Ni on Zr's site in monoclinic ZrO2 (space group P21/c) (charge -1, spin 1/2, about C1 symmetry, nucleus: O with 3 Zr at 2.10 to 2.21 Å and 1 Ni at 2.17 Å, 2.17 Å from the atom with the most spin) was studied in HSE06, where its l = 1 component of the spin population in the atom's PAW sphere equals 0.046 electrons. near-interface N vacancy in SiO2/GaN(1-100) (1.7 Å into the GaN from interface 1, at a site bonded to 4 Ga) was studied in HISS (remark: one site in one model; a metastable level in HSE06; includes a wider rearrangement of the stack; the same calculation in HSE06 missed its lab check), where its 0/-1 trap level above the GaN valence band edge equals 3.47 eV. Within r2SCAN+rVV10 on rev-vdW-DF2 geometries, an ordered monolayer of the alkyne C12H5F17 (R-C≡CH → RCC* + ½ H2, R = 1H,1H,2H,2H-perfluorodecyl) on clean iridium (111) surface (3.14 molecules per nm², 2 per cell) (remark: this kind of calculation missed its lab check; such changes were mostly too negative) is found to have a work function shift relative to the uncoated surface of -0.47 eV. 1,3-dimethylimidazol-2-ylidene adsorbed on TiN(111), with a full layer of O in the places of the next N, and H on one O in three (coverage 1.08 per nm², reacted: C5H9N2 (with H from the surface, unbound)) was studied in rev-vdW-DF2 (remark: an idealized termination), where its minimum C-H distance between adsorbate C and surface H equals 1.08 angstrom. Within r2SCAN, a Ga atom (bonded to 5 O; to 6 O without the defect; 3.48 Å from the defect) at an O vacancy (charge +2; the missing O was bonded to 3 Ga; nearest metals Ga at 2.0 Å, Ga at 2.1 Å, Ga at 2.7 Å, Ga at 2.7 Å and Zn at 3.2 Å) in amorphous ternary oxide containing gallium and zinc in a mole ratio of 5 to 1 (remark: such values missed their lab check; a learned potential made the glass; the sign means little, as η is near 1) is found to have a NQCC C_Q for Ga-71 of 17.9 MHz and a quadrupolar asymmetry of 0.99. SiGe (F-43m) with Be on 6.25% of the Si sites (1.5×10²¹ cm⁻³) (ordered alloy, periodic array of neutral dopants, at the undoped r2SCAN lattice, no spin-orbit coupling) was studied in TASK on r2SCAN geometries (remark: not checked against measurements), where its number of mobile holes per impurity atom equals 2. Sb replacing Hf in ordered Hf0.5Zr0.5O2 (space group #7) (net spin 1 μB at charge -2 and 0 μB at charge -3, in a metastable form at charge -2) was studied in HISS (remark: one charge is never the lowest (negative U); the same atoms are lower as another defect; such barriers missed their lab check, and real ones can be far lower), where its classical electron capture barrier at charge -2 from the configuration coordinate diagram equals 0.00 eV and its Marcus activation energy for electron capture by the defect in charge state -2 equals 0.01 eV. Mg at the Σ9 (221)[1-10] symmetric tilt grain boundary in fcc Rh (substituting for Rh 1.7 Å from the boundary plane, one solute atom per 0.87 nm²) was studied in r2SCAN (remark: this method missed its lab check), where its solute binding energy relative to a substitutional site in bulk Rh, negative if bound equals -0.12 eV. Within harmonic transition-state theory on rev-vdW-DF2, the reaction Al(C2H5)Cl2* → AlCl2* + C2H5* on Al/Cu-terminated θ-CuAl2(101) (remark: this method missed its lab check on barriers) is found to have a 200 °C forward rate constant, log10(k/s⁻¹) of 4.3, a 300 °C forward rate constant, log10(k/s⁻¹) of 5.7, a 400 °C forward rate constant, log10(k/s⁻¹) of 6.8, a log10(k_rev/s⁻¹) at 300 °C, per site at unit coverages of 7.0 and a base-10 logarithm of the reactive sticking coefficient at 300 °C of 0.0. Within PBEsol on r2SCAN geometries, diffusion of the Bi_Ti-V_Ti complex in Ti2CN (space group #141) (an ordered alloy) (remark: not checked against measurements) is found to have a vacancy–solute binding energy, positive for attraction of 0.42 eV. Within r2SCAN, NiAl (space group Pm-3m) (in shear on (110) along [1-10], other stresses relaxed) (remark: past the first instability in r2SCAN) is found to have a minimum phonon frequency over q-points commensurate with a small supercell at a shear strain of 49% (excluding acoustic modes at Γ, imaginary given as negative) of -1.86 THz and a minimum phonon frequency over q-points commensurate with a small supercell at a shear strain of 52.5% (excluding acoustic modes at Γ, imaginary given as negative) of -3.41 THz. Within r2SCAN ΔSCF on r2SCAN+rVV10 geometries, an O atom (bonded to H and C; donating an H bond to O) of intact adsorbed acetylacetone (enol) on bare zinc-blende ZnS(110) (coverage 0.82 per nm²) (remark: its lab check passed, but had no case like this) is found to have a binding energy Eb of the oxygen 1s level with respect to the vacuum level of the surface without adsorbates (calibrated to one measured line) of 539.25 eV. the aqueous cleavage of the Si-O bond of Si(CH2Cl)(CH3)2-OSiH3 (a cluster model of a silylated oxide or low-k film) by HF (3 further explicit waters, etchant at 1 mol/L, associative path) was studied in ωB97M-V/C-PCM//B3LYP-D4 (remark: this method missed its lab check; in ωB97M-V/SMD it lies below a neighboring minimum, so is no barrier from that side), where its ΔG(separated reactants → TS1) for Si-F formation with 2 H transfers at 25 °C equals 114.1 kJ mol⁻¹ and its free energy of the second transition state (Si–O bond breaking and 2 hydrogen transfers) with respect to the isolated reactants at 25 °C equals 110.0 kJ mol⁻¹. gaseous Pt(CH3O)3F3 was studied in ωB97M-V//ωB97X-D3(BJ) (remark: the singlet is spin-contaminated, so the true gap may be twice this; strong spin-orbit coupling is left out), where its singlet–triplet energy difference (singlet minus triplet) equals 6.8 kJ mol⁻¹. Within rev-vdW-DF2, the band of the bend of OH bonded to two Hf (the highest in wavenumber of 4 such; one mode per cell) at the reacting site after the step O-HfCl3* + H2O → O-HfCl2(OH)* + HCl (earlier: HfCl4 binds at O-H and loses Cl as HCl) on hydroxylated monoclinic HfO2(-111) with terminal and bridging OH densities of 2.3 and 2.3 nm⁻² respectively (1.3 nm² cell) (remark: not checked against measurements; the product may have lower forms) is found to have an integrated IR absorption intensity per cell, polarised along the surface normal of 53 km/mol. A gain peak (mostly the Ge-H stretch of GeH bonded to four Ge) in the infrared difference spectrum (after less before, reacting groups only, field normal to the surface, 20 cm-1 line width) of the step GeH3* → GeH* + H2(g) (at two bonded surface atoms (Ge-GeH3 and Ge-H)) on otherwise hydrogen-terminated Ge(110) surface (1.4 nm² cell) was studied in r2SCAN+rVV10 (remark: not checked against measurements; the product may have lower forms), where its ΔIIR gained per cell (equal-height single line) equals 3.3 km/mol. Within rev-vdW-DF2, CH2CHCC adsorbed on the Si/Ti termination of Ti5Si3(0001) (remark: the program warned about an electronic state) is found to have a net charge of the adsorbed species by Bader analysis of -2.03 e, a ΔWF on adsorption, 1.44 nm² per adsorbate of -0.11 eV and a wavenumber of the stiffest harmonic adsorbate mode of 3131 cm⁻¹. Ti at an interstitial site in diamond cubic elemental silicon (charge 0, spin 1, about C3v symmetry, nucleus: Ti with 10 Si at 2.43 to 2.78 Å, part of the defect and with the most spin) was studied in DD-PBE0 on HSE06 geometries (remark: transition-metal guests' couplings missed their lab check; the ground state is unsure; the orbital term is left out, and may be large), where its ⁴⁷Ti anisotropic hyperfine coupling b (A∥ = a + 2b) equals 2.03 MHz. a substrate-free Hf0.5Zr0.5O2 film with a thickness of 6 cation layers, cut parallel to the (100) plane of the polar Pca21 crystal (polar axis c, Hf and Zr in alternate planes, 1×2 cell, bare, doped with 1 Ta for Hf and 1 N for O per 51 Å² cell, dopants in the second cation layer at the face with the lower vacuum level before doping) was studied in r2SCAN+rVV10 (remark: not checked against measurements; the doped film is only metastable), where its mean bond-vector displacement upon doping in cation plane 1, counted from the undoped film's higher-vacuum-level face equals 0.00 angstrom, its mean bond-vector displacement upon doping in cation plane 2, counted from the undoped film's higher-vacuum-level face equals 0.01 angstrom, its mean bond-vector displacement upon doping in cation plane 3, counted from the undoped film's higher-vacuum-level face equals 0.01 angstrom, its mean bond-vector displacement upon doping in cation plane 4, counted from the undoped film's higher-vacuum-level face equals 0.05 angstrom, its mean bond-vector displacement upon doping in cation plane 5, counted from the undoped film's higher-vacuum-level face equals 0.13 angstrom and its mean bond-vector displacement upon doping in cation plane 6, counted from the undoped film's higher-vacuum-level face equals 0.09 angstrom. Within LAK on r2SCAN geometries, MgZnO2 (Pmc21) with 3.12% of the O sites occupied by Cl (1.3×10²¹ cm⁻³) (ordered alloy, periodic array of neutral dopants, site beside 2 Mg and 2 Zn, at the undoped r2SCAN lattice, site symmetry m, no spin-orbit coupling) (remark: the same calculation in HSE06 missed its lab check; another form is close in energy, and other methods may prefer it) is found to have a theoretical bandgap shift upon doping, measured between the host-like band edges of 0.072 eV. Within r2SCAN ΔSCF on r2SCAN+rVV10 geometries, a surface Ti atom (bonded to 5 O, and to O of the adsorbate; 1.6 Å below the adsorbate-free surface's top heavy atom; Ti-O 1.85 to 2.04 Å, Ti-adsorbate O 2.01 Å) beside the adsorbed product of the step OH* + MeSO3H → O3SMe* + H2O on hydroxylated anatase TiO2(001) surface (4.7 terminal OH/nm²) (coverage 0.78 per nm²) (remark: its lab check passed, but had no case like this; the real surface's full reconstruction is left out; the product may have lower forms; less sure for a transition metal in a compound) is found to have a titanium 2p3/2 core-electron binding energy shift (ΔCEBE) from the same level in the substrate of 0.14 eV, an initial-state term of ΔEB(Ti 2p3/2) relative to the substrate line of 0.07 eV and a final-state (screening) contribution to the Ti 2p3/2 binding energy shift from the substrate line of 0.07 eV. the surface step Al(C2H5)3(ads) → Al(C2H5)2(ads) + C2H5(ads) on Al/Sc-terminated Al3Sc(111) with a preadsorbed Cl coverage of 6.9 nm⁻² (1.16 nm² cell) was studied in harmonic transition-state theory on r2SCAN+rVV10//rev-vdW-DF2 (remark: the same calculation in rev-vdW-DF2 missed its lab check on clean surfaces' barriers; the layer rearranges into a higher form than its reference, and a lower one may exist; any barrier to entering the layer is left out; may be too fast, as any rise to the separated fragments isn't counted), where its log₁₀ of the reaction probability per gas-surface collision at 300 °C, without blocking by the layer equals -3.3. the reaction Si3H8* → SiH3SiHSiH3* + H* on Si-terminated NiSi2(111) precovered with 15.6 Ni per nm² (1.15 nm² cell) was studied in optB88-vdW//rev-vdW-DF2 (remark: the same calculation in rev-vdW-DF2 missed its lab check on clean surfaces' barriers; the surface itself rearranges; an adsorbate has partly split; an adsorbed state may be short-lived; the barrier may be far too high, as the path may not begin at the reactant's lowest pose; the top lies below the separated reactants or products), where its Ea of the reverse step, with the products adsorbed apart as the reference equals -0.24 eV. The reaction H(g) → H(surface) on H-covered 4H-SiC(11-20) (bare starting surface, 29.8 H nm⁻²) (1.07 nm² cell) was studied in r2SCAN+rVV10 (remark: this method missed its lab check on metals; a rebuilt layer, which a real surface needn't reach), where its mean differential reaction energy over the range from zero to this coverage equals -2.98 eV.